{"formula": "Rb2NaMnO4", "sg": "P21/m", "case": "(10-1) surface, ending in Rb over O", "xc": "r²SCAN+U", "surface energy σ [J m⁻²]": 0.31}
{"formula": "HgCd2Se2S", "sg": "Cmc21", "case": "Ni on Cd's site", "xc": "r²SCAN+rVV10 with HSE06 band edges", "zero-phonon line energy E_ZPL for capture of an electron by the defect with charge +1 [eV]": 0.93, "reorganisation energy λ for electron capture by a centre of charge +1 [eV]": 0.23, "average phonon energy for electron capture in charge state +1 [meV]": 21, "lower-bound estimate of the Huang–Rhys parameter S for electron trapping in charge state +1": 11.4, "classical activation energy for non-radiative electron capture by a centre of charge +1 [eV]": 0.52, "emission peak energy for radiative electron capture in charge state +1 [eV]": 0.70}